formula, symmetry, method, remark, total energy with respect to the P21/m structure [meV atom⁻¹]
CaSnS2, P4/mmm, WC, doubtful, -23.36